Calculated properties

[r²SCAN] Ba₂ScRuO₆ (space group Fm-3m), absolute temperature 300 K: lattice thermal conductivity = 9.5 W/m·K, lattice contribution to thermal conductivity in the isotopically pure limit = 9.6 W/m·K, polycrystalline lattice thermal conductivity (100 nm grain size) = 5.5 W/m·K, phononic thermal diffusivity = 3.8 mm²/s, isochoric heat capacity per unit volume = 2.50 MJ/(m³ K), anharmonic linewidth/frequency (heat-capacity-weighted, %) = 1.7
[r²SCAN] Sr₃P₁₄ (space group P2₁/c), absolute temperature 300 K: lattice thermal conductivity κL in the a direction = 0.70 W/m·K, lattice contribution to the b-axis thermal conductivity = 0.43 W/m·K, κL,c = 0.55 W/m·K
[r2SCAN+U+rVV10] CoTeO4 (space group P2/m), at 600 K: lattice thermal conductivity κL in the a direction = 2.0 W/m·K, lattice contribution to the b-axis thermal conductivity = 13 W/m·K, κL,c = 5.5 W/m·K
[r²SCAN] B₂AsP (space group P-4m2), absolute temperature 600 K: lattice thermal conductivity = 160 W/m·K, lattice contribution to thermal conductivity in the isotopically pure limit = 170 W/m·K, polycrystalline lattice thermal conductivity (100 nm grain size) = 52 W/m·K, phononic thermal diffusivity = 57 mm²/s, isochoric heat capacity per unit volume = 2.87 MJ/(m³ K), anharmonic linewidth/frequency (heat-capacity-weighted, %) = 0.29